Computed values

According to PBEsol ΔSCF on r2SCAN geometries, substitutional Sn on the In site complexed with a P vacancy (Sn_In–V_P) in zinc blende indium phosphide (charge 0, atom: P with 3 In at 2.56 to 2.57 Å and 1 Sn at 2.64 Å, 2.6 Å from the defect) (remark: such values missed their lab check, which had only other elements; one k-point can split like atoms by about 0.3 eV) has a P 2p BE shift vs. pristine crystal of -0.03 eV.

At the r2SCAN ΔSCF on HSE06 geometries level, a P atom (bonded to 1 P at 2.36 Å and 3 In at 2.46 to 2.57 Å; bonded to the added P; 2.2 Å into the InP from the interface) at P on In's site (charge 0; 0.4 Å into the InP from the interface) in a stack of Al2O3 on InP(001) (In-term.) (remark: atoms' shifts narrowly missed their lab check; one small model of the interface; this charge may be bound only by the small cell) shows a P 2p core-level shift (CLS) referenced to the same atom in the defect-free cell of 0.10 eV.

According to PBEsol ΔSCF on r2SCAN geometries, In on Ga's site in zinc-blende GaP [F-43m] (charge 0, atom: P with 3 Ga at 2.35 Å and 1 In at 2.50 Å, 2.5 Å from the defect) (remark: such values missed their lab check, which had only other elements; one k-point can split like atoms by about 0.3 eV) has a P 2p BE shift vs. pristine crystal of -0.09 eV.